Compound; System; Functional; Remark; Result
the gas-phase reaction [Sr(NEt2)2]2 → 2 Sr(NEt2)2; -; a collision-limit estimate on r2SCAN-D4//PBE0-D3(BJ); not checked against measurements; "log10 of an upper bound on the high-pressure rate constant in s⁻¹ (200 °C) -2.4; log10 of an upper bound on the high-pressure rate constant in s⁻¹ (300 °C) 1.8; log10 of an upper bound on the high-pressure rate constant in s⁻¹ (400 °C) 4.6"
gas-phase reaction WOCl4(NH3) → WOCl4 + NH3; -; a collision-limit estimate on CCSD(T)//PBE0-D3(BJ); not checked against measurements; "log10 of an upper bound on the high-pressure rate constant in s⁻¹ (200 °C) 6.7; log10 of an upper bound on the high-pressure rate constant in s⁻¹ (300 °C) 8.5; log10 of an upper bound on the high-pressure rate constant in s⁻¹ (400 °C) 9.7"
gas-phase reaction Cr(CO)5(NH3) → Cr(CO)4(NH3) + CO; -; a collision-limit estimate on ωB97M-V//PBE0-D3(BJ); not checked against measurements; "log10 of an upper bound on the high-pressure rate constant in s⁻¹ (200 °C) 3.3; log10 of an upper bound on the high-pressure rate constant in s⁻¹ (300 °C) 6.0; log10 of an upper bound on the high-pressure rate constant in s⁻¹ (400 °C) 7.8"
gas-phase reaction Hf(CF3)(OMe)3 → Hf(OMe)3 + CF3; -; a collision-limit estimate on r2SCAN-D4//PBE0-D3(BJ); not checked against measurements; "log10 of an upper bound on the high-pressure rate constant in s⁻¹ (200 °C) -14.2; log10 of an upper bound on the high-pressure rate constant in s⁻¹ (300 °C) -8.3; log10 of an upper bound on the high-pressure rate constant in s⁻¹ (400 °C) -4.1"
gas-phase reaction WCl2(NMe2)4 → WCl2(NMe2)3 + NMe2; -; a collision-limit estimate on ωB97M(2)//PBE0-D3(BJ); not checked against measurements; "log10 of an upper bound on the high-pressure rate constant in s⁻¹ (200 °C) -2.5; log10 of an upper bound on the high-pressure rate constant in s⁻¹ (300 °C) 1.5"
gas-phase reaction Os(CO)5 → Os(CO)4 + CO; -; a collision-limit estimate on CCSD(T)//PBE0-D3(BJ); not checked against measurements; "log10 of an upper bound on the high-pressure rate constant in s⁻¹ (200 °C) 1.7; log10 of an upper bound on the high-pressure rate constant in s⁻¹ (300 °C) 4.6; log10 of an upper bound on the high-pressure rate constant in s⁻¹ (400 °C) 6.6"
the gas-phase reaction Ni(PF3)4 → Ni(PF3)3 + PF3; -; a collision-limit estimate on CCSD(T)//PBE0-D3(BJ); not checked against measurements; "log10 of an upper bound on the high-pressure rate constant in s⁻¹ (200 °C) 2.8; log10 of an upper bound on the high-pressure rate constant in s⁻¹ (300 °C) 5.8; log10 of an upper bound on the high-pressure rate constant in s⁻¹ (400 °C) 8.0"
gas-phase reaction Mo(CO)5(PF3) → Mo(CO)5 + PF3; -; a collision-limit estimate on CCSD(T)//PBE0-D3(BJ); not checked against measurements; "log10 of an upper bound on the high-pressure rate constant in s⁻¹ (200 °C) 0.9; log10 of an upper bound on the high-pressure rate constant in s⁻¹ (300 °C) 4.1; log10 of an upper bound on the high-pressure rate constant in s⁻¹ (400 °C) 6.2"
gas-phase reaction InH2(SiH3) → InH2 + SiH3; -; a collision-limit estimate on ωB97M(2)//PBE0-D3(BJ); not checked against measurements; "log10 of an upper bound on the high-pressure rate constant in s⁻¹ (200 °C) -12.2; log10 of an upper bound on the high-pressure rate constant in s⁻¹ (300 °C) -7.2; log10 of an upper bound on the high-pressure rate constant in s⁻¹ (400 °C) -3.6"
gas-phase reaction SnH3Ph → SnH3 + Ph; -; a collision-limit estimate on ωB97M-V//PBE0-D3(BJ); not checked against measurements; "log10 of an upper bound on the high-pressure rate constant in s⁻¹ (200 °C) -17.5; log10 of an upper bound on the high-pressure rate constant in s⁻¹ (300 °C) -11.3; log10 of an upper bound on the high-pressure rate constant in s⁻¹ (400 °C) -6.9"
gas-phase reaction VMe4 → VMe3 + Me; -; a collision-limit estimate on PBE0-D3(BJ); not checked against measurements; "log10 of an upper bound on the high-pressure rate constant in s⁻¹ (300 °C) -1.3; log10 of an upper bound on the high-pressure rate constant in s⁻¹ (400 °C) 1.5"
gas-phase reaction AlCl3(py) → AlCl3 + pyridine; py: pyridine; a collision-limit estimate on ωB97M(2)//PBE0-D3(BJ); not checked against measurements; "log10 of an upper bound on the high-pressure rate constant in s⁻¹ (200 °C) -0.6; log10 of an upper bound on the high-pressure rate constant in s⁻¹ (300 °C) 2.7"
the gas-phase reaction LaCp2(SiMe3) → LaCp2 + SiMe3; -; a collision-limit estimate on ωB97M-V//PBE0-D3(BJ); not checked against measurements; "log10 of an upper bound on the high-pressure rate constant in s⁻¹ (200 °C) -6.4; log10 of an upper bound on the high-pressure rate constant in s⁻¹ (300 °C) -1.8; log10 of an upper bound on the high-pressure rate constant in s⁻¹ (400 °C) 1.5"
the gas-phase reaction HfCpMe3 → HfCpMe2 + Me; -; a collision-limit estimate on ωB97M-V//PBE0-D3(BJ); not checked against measurements; "log10 of an upper bound on the high-pressure rate constant in s⁻¹ (200 °C) -18.5; log10 of an upper bound on the high-pressure rate constant in s⁻¹ (300 °C) -12.2; log10 of an upper bound on the high-pressure rate constant in s⁻¹ (400 °C) -7.7"
gas-phase reaction ZrCl(OMe)3 → ZrCl(OMe)2 + OMe; -; a collision-limit estimate on ωB97M(2)//PBE0-D3(BJ); not checked against measurements; "log10 of an upper bound on the high-pressure rate constant in s⁻¹ (200 °C) -33.0; log10 of an upper bound on the high-pressure rate constant in s⁻¹ (300 °C) -23.8; log10 of an upper bound on the high-pressure rate constant in s⁻¹ (400 °C) -17.4"
gas-phase reaction Mg(SiH3)2 → Mg(SiH3) + SiH3; -; a collision-limit estimate on ωB97M(2)//PBE0-D3(BJ); not checked against measurements; log10 of an upper bound on the high-pressure rate constant in s⁻¹ (400 °C) -1.2